crystal	symmetry	case	method	remark	result
Mg4RhAu2Ag	R-3m	(11-20) surface, 11.3 Å film	HSE	-	density of states within about 0.2 eV of the Fermi level 0.317 states/eV per atom
Fe$_4$Pd$_4$Ni	I4/mmm	-	HSEsol	doubtful: the run may have ended in a false, metastable or unconverged electronic or spin state	density of states within about 0.2 eV of the Fermi level 0.420 states/eV per atom; spin polarisation near the Fermi level -45.72 %; largest spin moment on one atom 3.394 μB
MoCoNi$_2$	I4/mmm	-	mBEEF	-	density of states within about 0.2 eV of the Fermi level 1.014 states/eV per atom; mean Fermi velocity 2.449 10⁵ m/s
Co$_5$InAl$_4$	P4/mmm	(101) surface plane, 11.1 Å slab	GGA-PBEsol	-	density of states within about 0.2 eV of the Fermi level 0.647 states/eV per atom; largest spin moment on one atom 1.487 μB
YPdGa$_2$	Cmcm	(010) surface plane, 15.0 Å slab	vdW-DF2	-	density of states within about 0.2 eV of the Fermi level 0.525 states/eV per atom
Ca$_3$CuN$_2$O	P4/mmm	-	HSE	-	density of states within about 0.2 eV of the Fermi level 0.390 states/eV per atom
Ba$_2$Cu$_4$Zn$_5$	C2/m	(001) surface plane, 12.4 Å slab	r²SCAN	-	density of states within about 0.2 eV of the Fermi level 0.474 states/eV per atom
Zr$_6$CuTe$_2$	P$\bar{6}$2m	-	HSE	-	density of states within about 0.2 eV of the Fermi level 0.383 states/eV per atom
Au$_3$Cu$_7$	C2/m	(100) surface plane, 19.9 Å slab	GGA-PBEsol	-	density of states within about 0.2 eV of the Fermi level 0.270 states/eV per atom
PrSn2	Cmmm	-	HSE	-	density of states within about 0.2 eV of the Fermi level 0.372 states/eV per atom; spin polarisation near the Fermi level -1.25 %; largest spin moment on one atom 2.035 μB
Mg$_8$PdAu$_2$	Immm	(001) surface plane, 18.7 Å slab	v2-sregTM	-	density of states within about 0.2 eV of the Fermi level 0.397 states/eV per atom
CrAl	Imma	(110) surface plane, 3.7 Å slab	DFT-LDA	-	density of states within about 0.2 eV of the Fermi level 0.837 states/eV per atom